According to PET-OMat-S (machine-learned potential), Ti₄InN₂S (space group P6̄m2, no. 187) has a G_VRH of 92.91 GPa, an E_VRH of 229.5 GPa, a c11 of 256.0 GPa, a c12 of 68.74 GPa, a c13 of 98.99 GPa and a c33 of 256.3 GPa.

According to PET-OMat-S (machine-learned potential), FePdAs (space group P4/nmm, no. 129) has a G_VRH of 18.22 GPa, an E_VRH of 52.53 GPa, a c11 of 204.6 GPa, a c12 of 93.12 GPa, a c13 of 131.7 GPa and a c33 of 267.9 GPa.

At the PET-OMAD-S (machine-learned potential) level, GaP (space group Pa3̄, no. 205) shows a G_VRH of 53.36 GPa, an E_VRH of 129.7 GPa, a c11 of 141.1 GPa, a c12 of 43.38 GPa, a c44 of 56.57 GPa and a Voigt-Reuss-Hill Poisson ratio ν_VRH of 0.215. When GaP (F-43m) is measured, the shear modulus is 56 GPa (polycrystal, 298 K), the Young's modulus is 142 GPa and the Poisson's ratio is 0.31 (single crystal).

At the MACE-MPA-0 (machine-learned potential) level, Ir₂Ni₄Al₂C (space group P4/mmm, no. 123) shows a G_VRH of 81.54 GPa, an E_VRH of 217.1 GPa, a c11 of 351.4 GPa, a c12 of 134.9 GPa, a c13 of 174.1 GPa and a c33 of 269.1 GPa.

According to SevenNet-0 (machine-learned potential), PtCu₂Al₃ (space group P4/mmm, no. 123) has a G_VRH of 22.65 GPa, an E_VRH of 64.52 GPa, a c11 of 146.8 GPa, a c12 of 136.1 GPa, a c13 of 125.2 GPa and a c33 of 232.9 GPa.

According to MACE-MPA-0 (machine-learned potential), PtCoSn (space group C2/m, no. 12) has a G_VRH of 46.97 GPa, an E_VRH of 128.6 GPa, a Voigt-Reuss-Hill Poisson ratio ν_VRH of 0.368, a longitudinal sound speed in the polycrystalline material of 4.140 km/s, an aggregate shear-wave velocity V_S of 1.889 km/s and a Debye characteristic temperature from elastic data of 253.3 K.

At the MACE-MPA-0 (machine-learned potential) level, LiScNiSi (space group F-43m) shows a G_VRH of 80.71 GPa, an E_VRH of 194.8 GPa, a c11 of 186.3 GPa, a c12 of 72.95 GPa, a c44 of 102.3 GPa and a Voigt-Reuss-Hill Poisson ratio ν_VRH of 0.207.

At the PBEsol level, CuGaClBr₃ (space group P1, no. 1) shows a G_VRH of 6.42 GPa, an E_VRH of 15.37 GPa, a Voigt-Reuss-Hill Poisson ratio ν_VRH of 0.197, a longitudinal sound speed in the polycrystalline material of 2.054 km/s and an aggregate shear-wave velocity V_S of 1.262 km/s.

According to PBEsol, Nb₂WMoO₈ (space group Cmmm, no. 65) (remark: doubtful) has a G_VRH of 118.1 GPa, an E_VRH of 308.6 GPa, a Voigt-Reuss-Hill Poisson ratio ν_VRH of 0.306, a longitudinal sound speed in the polycrystalline material of 7.626 km/s, an aggregate shear-wave velocity V_S of 4.029 km/s and a Debye characteristic temperature from elastic data of 597.7 K.

According to PET-OMAD-S (machine-learned potential), KTlBa₂Br₆ (space group R3, no. 146) has a G_VRH of 3.26 GPa, an E_VRH of 9.11 GPa, a c11 of 23.97 GPa, a c12 of 17.27 GPa, a c13 of 12.82 GPa and a c33 of 12.88 GPa.

At the r²SCAN level, AgCu2PTe4 (space group I-42m) shows a G_VRH of 21.65 GPa, an E_VRH of 57.37 GPa, a c11 of 74.79 GPa, a c12 of 45.85 GPa, a c13 of 46.07 GPa and a c33 of 67.34 GPa.

At the MACE-MPA-0 (machine-learned potential) level, Ca3Fe2O6 (space group R-3c) shows a G_VRH of 62.03 GPa, an E_VRH of 158.2 GPa, a c11 of 207.3 GPa, a c12 of 85.37 GPa, a c13 of 45.72 GPa and a c33 of 288.5 GPa.

At the PET-OMat-S+D3(BJ) (machine-learned potential) level, LiTaIrAl (space group F4̄3m, no. 216) shows a G_VRH of 107.0 GPa, an E_VRH of 270.6 GPa, a c11 of 282.5 GPa, a c12 of 146.7 GPa, a c44 of 145.0 GPa and a Voigt-Reuss-Hill Poisson ratio ν_VRH of 0.265.

At the r²SCAN level, Zr₈NiRuGa₂ (space group P422, no. 89) shows a G_VRH of 22.17 GPa, an E_VRH of 62.50 GPa, a c11 of 175.5 GPa, a c12 of 103.7 GPa, a c13 of 83.29 GPa and a c33 of 151.9 GPa.

According to SevenNet-0 (machine-learned potential), BeMn3Te4 (space group P-4m2) (remark: not the ground state) has a G_VRH of 11.02 GPa, an E_VRH of 30.38 GPa, a c11 of 59.41 GPa, a c12 of 26.46 GPa, a c13 of 37.22 GPa and a c33 of 57.16 GPa.

At the MACE-MPA-0 (machine-learned potential) level, Li₂BaSnO₄ (space group I4̄2m, no. 121) shows a G_VRH of 29.48 GPa, an E_VRH of 77.10 GPa, a c11 of 121.8 GPa, a c12 of 50.28 GPa, a c13 of 44.52 GPa and a c33 of 88.30 GPa.

At the PET-OMAD-S (machine-learned potential) level, Nb₃Pd₂ (space group I4/mmm, no. 139) shows a G_VRH of 62.98 GPa, an E_VRH of 170.6 GPa, a c11 of 328.1 GPa, a c12 of 104.0 GPa, a c13 of 145.1 GPa and a c33 of 315.5 GPa.

According to PET-MAD-S 1.6 (machine-learned potential), BaSrCl4 (space group P4/mmm) has a G_VRH of 13.52 GPa, an E_VRH of 35.98 GPa, a c11 of 52.91 GPa, a c12 of 31.23 GPa, a c13 of 21.42 GPa and a c33 of 65.00 GPa.

At the PBEsol level, ZnO2 (space group Pa-3) shows a G_VRH of 67.82 GPa, an E_VRH of 178.1 GPa, a c11 of 249.4 GPa, a c12 of 113.8 GPa and a c44 of 67.84 GPa.

According to SevenNet-0 (machine-learned potential), Ca₂AlGaN₂ (space group P4mm, no. 99) has a G_VRH of 32.82 GPa, an E_VRH of 85.03 GPa, a c11 of 109.1 GPa, a c12 of 50.99 GPa, a c13 of 44.80 GPa and a c33 of 124.8 GPa.

At the PBEsol level, MgV₂S₄ (space group Imm2, no. 44) (under 4 GPa pressure) shows a G_VRH of 40.57 GPa, an E_VRH of 108.2 GPa, a Voigt-Reuss-Hill Poisson ratio ν_VRH of 0.334, a longitudinal sound speed in the polycrystalline material of 6.499 km/s and an aggregate shear-wave velocity V_S of 3.246 km/s.

According to r²SCAN, Cd₂Hg₃Te₅ (space group I4̄m2, no. 119) has a G_VRH of 13.72 GPa, an E_VRH of 36.94 GPa, a c11 of 63.00 GPa, a c12 of 23.21 GPa, a c13 of 34.69 GPa and a c33 of 49.92 GPa.

At the PET-MAD-S 1.6 (machine-learned potential) level, Rb2Se5 (space group C2/m) shows a G_VRH of 9.68 GPa, an E_VRH of 24.31 GPa, a Voigt-Reuss-Hill Poisson ratio ν_VRH of 0.256, a longitudinal sound speed in the polycrystalline material of 2.638 km/s, an aggregate shear-wave velocity V_S of 1.512 km/s and a Debye characteristic temperature from elastic data of 158.0 K.

According to MACE-MPA-0 (machine-learned potential), TiCo4Al5 (space group P4/mmm) has a G_VRH of 101.8 GPa, an E_VRH of 256.2 GPa, a c11 of 274.9 GPa, a c12 of 121.3 GPa, a c13 of 133.6 GPa and a c33 of 260.8 GPa.

According to MACE-MPA-0+D3(BJ) (machine-learned potential), HfMnIrGe (space group F-43m) has a G_VRH of 31.43 GPa, an E_VRH of 89.43 GPa, a c11 of 200.7 GPa, a c12 of 188.6 GPa, a c44 of 78.13 GPa and a Voigt-Reuss-Hill Poisson ratio ν_VRH of 0.423.

At the PET-OMat-S (machine-learned potential) level, CuAl₃As₂Se₂ (space group P4̄m2, no. 115) shows a G_VRH of 34.04 GPa, an E_VRH of 87.01 GPa, a c11 of 120.1 GPa, a c12 of 27.60 GPa, a c13 of 49.66 GPa and a c33 of 93.55 GPa.

According to MACE-MPA-0 (machine-learned potential), Fe3RhPt2 (space group P3m1) has a G_VRH of 51.67 GPa, an E_VRH of 141.0 GPa, a c11 of 289.1 GPa, a c12 of 162.9 GPa, a c13 of 102.0 GPa and a c33 of 259.6 GPa.

According to PET-OMat-S (machine-learned potential), Ti6CrOsRu4 (space group Immm) has a G_VRH of 91.46 GPa, an E_VRH of 237.9 GPa, a Voigt-Reuss-Hill Poisson ratio ν_VRH of 0.301, a longitudinal sound speed in the polycrystalline material of 6.009 km/s, an aggregate shear-wave velocity V_S of 3.209 km/s and a Debye characteristic temperature from elastic data of 437.2 K.

At the MACE-MPA-0 (machine-learned potential) level, TaAsTe (space group P4/nmm) shows a G_VRH of 14.68 GPa, an E_VRH of 38.87 GPa, a c11 of 105.4 GPa, a c12 of 54.83 GPa, a c13 of 9.12 GPa and a c33 of 37.78 GPa.

According to Stillinger-Weber (force field), Cd4HgZnS6 (space group P3m1) has a G_VRH of 37.61 GPa, an E_VRH of 95.40 GPa, a c11 of 122.5 GPa, a c12 of 43.29 GPa, a c13 of 39.93 GPa and a c33 of 126.4 GPa.

According to vdW-DF2, ZrNAt (space group Pmmn, no. 59) has a G_VRH of 20.40 GPa, an E_VRH of 50.80 GPa and a Voigt-Reuss-Hill Poisson ratio ν_VRH of 0.245.

According to MACE-MPA-0 (machine-learned potential), CrCo3 (space group Pm-3m) has a G_VRH of 122.6 GPa, an E_VRH of 304.9 GPa, a c11 of 310.7 GPa, a c12 of 141.6 GPa, a c44 of 157.3 GPa and a Voigt-Reuss-Hill Poisson ratio ν_VRH of 0.243.